bare Ru(0001), reaction Hf(NMe2)4 → C8H23HfN4* + H* (by C-H scission; Hf(NMe2)4 = tetrakis(dimethylamido)hafnium) at a full inhibitor layer of bis(dimethylamino)dimethylsilane (bound by SiMe2(NMe2)2 → SiC6H17N2* + ½ H2; 1.9 per nm²), 1.57 nm² cell, gas at 10 Pa / transition-state theory on r2SCAN+rVV10 (remark: not checked against measurements; assumes that the H is carried off; the inhibitors move aside, over an unknown barrier; with estimated vibrations) / base-10 logarithm of the per-site net rate in s⁻¹ at 150 °C, assuming no competing reactions -10.3 / base-10 logarithm of the per-site net rate in s⁻¹ at 250 °C, assuming no competing reactions -9.6 / base-10 logarithm of the per-site net rate in s⁻¹ at 350 °C, assuming no competing reactions -9.1
amorphous SiO2 with 4.1 OH per nm², reaction O-[C3H9Si]* + MoCl5 → O-MoCl4* + [C3H9Si]Cl at a full inhibitor layer of (dimethylamino)trimethylsilane (bound by SiMe3(NMe2) + H* → SiC3H9* + C2H7N; 2.8 per nm²), less one molecule per cell,, 1.45 nm² cell, gas at 10 Pa / transition-state theory on r2SCAN+rVV10 (remark: not checked against measurements; an unconfirmed saddle; one patch of a glass that a learned potential made; the slab has a lower form; with estimated vibrations) / base-10 logarithm of the per-site net rate in s⁻¹ at 250 °C, assuming no competing reactions -12.4 / base-10 logarithm of the per-site net rate in s⁻¹ at 400 °C, assuming no competing reactions -9.8 / base-10 logarithm of the per-site net rate in s⁻¹ at 550 °C, assuming no competing reactions -8.1
clean C54-TiSi2(001) surface, reaction HfCp2Me2 → Hf(C5H5)2Me* + Me* (with further changes of bonds; HfCp2Me2 = bis(cyclopentadienyl)dimethylhafnium), 1.57 nm² surface unit cell, gas-phase pressure of 10 Pa / transition-state theory on optB88-vdW//r2SCAN+rVV10 (remark: r2SCAN+rVV10 missed its lab check on sticking probabilities; a lower path may exist; a lower, reacted state exists; other bonds change too; the product can fall back, so it assumes a further step that takes 1 s; the slab has a lower form; with estimated vibrations) / base-10 logarithm of the per-site net rate in s⁻¹ at 150 °C, assuming no competing reactions -3.0 / base-10 logarithm of the per-site net rate in s⁻¹ at 250 °C, assuming no competing reactions -3.6 / base-10 logarithm of the per-site net rate in s⁻¹ at 350 °C, assuming no competing reactions -5.4 / base-10 logarithm of the per-site net rate in s⁻¹ at 450 °C, assuming no competing reactions -6.8
amorphous HfO2 with 6.7 OH/nm², reaction [C2F3O2]* + HfCl4 → Cl* + [C2F3O2]HfCl3* at a full inhibitor layer of CF3COOH (bound by CF3COOH + OH* → C2O2F3* + H2O; 4.2 per nm²), 1.19 nm² surface unit cell, gas-phase pressure of 10 Pa / transition-state theory on r2SCAN+rVV10 (remark: not checked against measurements; from a constrained structure, not a true saddle; in the adsorbed product the ligand only bridges to the surface; one patch of a glass that a learned potential made; the constraint may raise the top; the product can fall back, so it assumes a further step that takes 1 s; with estimated vibrations) / base-10 logarithm of the per-site net rate in s⁻¹ at 250 °C, assuming no competing reactions -9.4
a-Si3N4 slab terminated by NH2 (4.3 nm⁻²) and NH (4.3 nm⁻²), reaction [C11H19O2]* + RuO4 → [C11H19O2]O2RuO2* at a full inhibitor layer of 2,2,6,6-tetramethyl-3,5-heptanedione (enol) (bound by Hthd + NH2* → C11H19O2* + NH3; 1.7 per nm²), 1.16 nm² surface unit cell, gas-phase pressure of 10 Pa / transition-state theory on optB88-vdW//r2SCAN+rVV10 (remark: not checked against measurements; its edge-sharing tetrahedra may be unusually reactive; its electronic state is in doubt; one patch of a glass that a learned potential made; the product can fall back, so it assumes a further step that takes 1 s; the slab has a lower form; with estimated vibrations) / base-10 logarithm of the per-site net rate in s⁻¹ at 150 °C, assuming no competing reactions -7.7 / base-10 logarithm of the per-site net rate in s⁻¹ at 250 °C, assuming no competing reactions -8.8 / base-10 logarithm of the per-site net rate in s⁻¹ at 350 °C, assuming no competing reactions -9.5
amorphous TiO2 with 4.1 OH per nm², reaction C3H9OSi* + H2O → C3H10OSi + OH* at a full inhibitor layer of (dimethylamino)trimethylsilane (bound by SiMe3(NMe2) + H* → SiC3H9* + C2H7N; 3.4 per nm²), 1.46 nm² cell, gas at 10 Pa / transition-state theory on ωB97M-V//r2SCAN+rVV10 (remark: r2SCAN+rVV10 missed its lab check on layers' densities and losses; one patch of a glass that a learned potential made) / base-10 logarithm of the per-site net rate in s⁻¹ at 150 °C, assuming no competing reactions -3.9 / base-10 logarithm of the per-site net rate in s⁻¹ at 250 °C, assuming no competing reactions -3.0 / base-10 logarithm of the per-site net rate in s⁻¹ at 350 °C, assuming no competing reactions -2.4 / base-10 logarithm of the per-site net rate in s⁻¹ at 450 °C, assuming no competing reactions -1.9
Si(100)-(2×1), with one H on each dimer atom, reaction Si-H* + Si3H8 → Si-SiH(SiH3)2* + H2, 1.18 nm² cell, gas at 10 Pa / transition-state theory on optB88-vdW//r2SCAN+rVV10 (remark: r2SCAN+rVV10 missed its lab check on sticking probabilities; with estimated vibrations) / base-10 logarithm of the per-site net rate in s⁻¹ at 150 °C, assuming no competing reactions -20.2 / base-10 logarithm of the per-site net rate in s⁻¹ at 250 °C, assuming no competing reactions -16.3 / base-10 logarithm of the per-site net rate in s⁻¹ at 350 °C, assuming no competing reactions -13.7 / base-10 logarithm of the per-site net rate in s⁻¹ at 450 °C, assuming no competing reactions -11.7
clean W(110) surface, reaction Hf(NMe2)4 → C8H23HfN4* + H* (by C-H scission; Hf(NMe2)4 = tetrakis(dimethylamido)hafnium) at a full inhibitor layer of N,N-dimethylaniline (bound by PhNMe2 → C8H10N* + ½ H2; 2.0 per nm²), less one molecule per cell,, 1.48 nm² surface unit cell, gas-phase pressure of 10 Pa / transition-state theory on r2SCAN+rVV10 (remark: not checked against measurements; assumes that the H is carried off; with estimated vibrations) / base-10 logarithm of the per-site net rate in s⁻¹ at 150 °C, assuming no competing reactions 4.0 / base-10 logarithm of the per-site net rate in s⁻¹ at 250 °C, assuming no competing reactions 2.5 / base-10 logarithm of the per-site net rate in s⁻¹ at 350 °C, assuming no competing reactions 1.0
clean Mo(110) surface, reaction Hacac → acac* + H* (by O-H scission; Hacac = acetylacetone (enol)), 1.12 nm² surface unit cell, gas-phase pressure of 10 Pa / transition-state theory on rev-vdW-DF2//r2SCAN+rVV10 (remark: this method missed its lab check on sticking probabilities; with estimated vibrations) / base-10 logarithm of the per-site net rate in s⁻¹ at 150 °C, assuming no competing reactions 4.4 / base-10 logarithm of the per-site net rate in s⁻¹ at 250 °C, assuming no competing reactions 4.4 / base-10 logarithm of the per-site net rate in s⁻¹ at 350 °C, assuming no competing reactions 4.3 / base-10 logarithm of the per-site net rate in s⁻¹ at 450 °C, assuming no competing reactions 4.3
amorphous WO3 with an OH density of 4.1 nm⁻², as a model of native W oxide, reaction OH* + BuSH → SBu* + H2O (BuSH = butanethiol), 1.46 nm² surface unit cell, gas-phase pressure of 10 Pa / transition-state theory on ωB97M-V//r2SCAN+rVV10 (remark: r2SCAN+rVV10 missed its lab check on sticking probabilities; an upper limit; from a constrained structure, not a true saddle; one patch of a glass that a learned potential made; with estimated vibrations) / base-10 logarithm of the per-site net rate in s⁻¹ at 150 °C, assuming no competing reactions -11.4 / base-10 logarithm of the per-site net rate in s⁻¹ at 250 °C, assuming no competing reactions -9.3 / base-10 logarithm of the per-site net rate in s⁻¹ at 350 °C, assuming no competing reactions -7.8 / base-10 logarithm of the per-site net rate in s⁻¹ at 450 °C, assuming no competing reactions -6.7
amorphous Al2O3 with 7.2 OH per nm², reaction MoCl5 → MoCl4* + Cl* at a full inhibitor layer of dichlorodimethylsilane (bound by SiMe2Cl2 + H* → SiC2H6Cl* + HCl; 3.6 per nm²), less one molecule per cell,, 1.11 nm² cell, gas at 10 Pa / transition-state theory on rev-vdW-DF2//r2SCAN+rVV10 (remark: not checked against measurements; in the adsorbed product the ligand only bridges to the surface; one patch of a glass that a learned potential made; the product can fall back, so it assumes a further step that takes 1 s; the slab has a lower form; with estimated vibrations) / base-10 logarithm of the per-site net rate in s⁻¹ at 250 °C, assuming no competing reactions -15.7 / base-10 logarithm of the per-site net rate in s⁻¹ at 400 °C, assuming no competing reactions -15.3 / base-10 logarithm of the per-site net rate in s⁻¹ at 550 °C, assuming no competing reactions -15.0
Co native oxide surface model: wurtzite CoO(0001), 5.7 OH/nm², all bridging, reaction MoCl5 → MoCl4* + Cl* at a full inhibitor layer of acetylacetone (enol) (bound by Hacac + OH* → C5H7O2* + H2O; 2.8 per nm²), 1.40 nm² surface unit cell, gas-phase pressure of 10 Pa / transition-state theory on HSE06-D3(BJ)//r2SCAN+rVV10 (remark: not checked against measurements; a higher saddle may lie on the way; from a constrained structure, not a true saddle; its electronic state is in doubt; other bonds change too; the product can fall back, so it assumes a further step that takes 1 s; with estimated vibrations) / base-10 logarithm of the per-site net rate in s⁻¹ at 250 °C, assuming no competing reactions -11.8 / base-10 logarithm of the per-site net rate in s⁻¹ at 400 °C, assuming no competing reactions -9.1 / base-10 logarithm of the per-site net rate in s⁻¹ at 550 °C, assuming no competing reactions -7.3
clean Cu(111) surface, reaction HfCl4 → HfCl3* + Cl* at a full inhibitor layer of methanesulfonic acid (bound by MeSO3H → CH3SO3* + ½ H2; 5.4 per nm²), 1.48 nm² surface unit cell, gas-phase pressure of 10 Pa / transition-state theory on optB88-vdW//r2SCAN+rVV10 (remark: not checked against measurements; an inhibitor lifts off the surface, over an unknown barrier; from a constrained structure, not a true saddle; includes a rearrangement of the surface; the inhibitors move aside, over an unknown barrier; the reference layer relaxed to a lower form; the top may be a constrained point on the way into the layer; with estimated vibrations) / base-10 logarithm of the per-site net rate in s⁻¹ at 150 °C, assuming no competing reactions 4.2 / base-10 logarithm of the per-site net rate in s⁻¹ at 250 °C, assuming no competing reactions 4.1 / base-10 logarithm of the per-site net rate in s⁻¹ at 350 °C, assuming no competing reactions 3.7
amorphous Ta2O5 with 4.7 OH/nm², reaction O-H* + SiMe2(NMe2)2 → O-SiMe2(NMe2)* + HNMe2 (SiMe2(NMe2)2 = bis(dimethylamino)dimethylsilane), 1.27 nm² surface unit cell, gas-phase pressure of 10 Pa / transition-state theory on HSE06-D3(BJ)//r2SCAN+rVV10 (remark: r2SCAN+rVV10 missed its lab check on sticking probabilities; a lower path may exist; one patch of a glass that a learned potential made; the saddle may be that of another motion; the slab has a lower form; with estimated vibrations) / base-10 logarithm of the per-site net rate in s⁻¹ at 150 °C, assuming no competing reactions 4.3 / base-10 logarithm of the per-site net rate in s⁻¹ at 250 °C, assuming no competing reactions 4.3 / base-10 logarithm of the per-site net rate in s⁻¹ at 350 °C, assuming no competing reactions 4.2 / base-10 logarithm of the per-site net rate in s⁻¹ at 450 °C, assuming no competing reactions 3.8
Cu2O(100) model of the Cu native oxide, with 5.6 bridging OH sites per nm², reaction butanal → C4H7O* + H* (as an enolate), 1.43 nm² surface unit cell, gas-phase pressure of 10 Pa / transition-state theory on optB88-vdW//r2SCAN+rVV10 (remark: r2SCAN+rVV10 missed its lab check on sticking probabilities; a by-product's leaving isn't counted; a lower path may exist; the product can fall back, so it assumes a further step that takes 1 s; with estimated vibrations) / base-10 logarithm of the per-site net rate in s⁻¹ at 150 °C, assuming no competing reactions -11.5 / base-10 logarithm of the per-site net rate in s⁻¹ at 250 °C, assuming no competing reactions -11.8 / base-10 logarithm of the per-site net rate in s⁻¹ at 350 °C, assuming no competing reactions -12.2 / base-10 logarithm of the per-site net rate in s⁻¹ at 450 °C, assuming no competing reactions -12.5
hydroxylated monoclinic ZrO2(-111), with 4.5 bridging OH per nm², reaction O-H* + HfCl4 → O-HfCl3* + HCl at a full inhibitor layer of butanal (bound by butanal + H* → C4H9O*; 3.0 per nm²), 1.33 nm² cell, gas at 10 Pa / transition-state theory on HSE06-D3(BJ)//r2SCAN+rVV10 (remark: not checked against measurements; a lower path may exist; from a constrained structure, not a true saddle; other bonds change too; the top may be a constrained point on the way into the layer; with estimated vibrations) / base-10 logarithm of the per-site net rate in s⁻¹ at 150 °C, assuming no competing reactions -4.4 / base-10 logarithm of the per-site net rate in s⁻¹ at 250 °C, assuming no competing reactions -1.0 / base-10 logarithm of the per-site net rate in s⁻¹ at 350 °C, assuming no competing reactions 1.0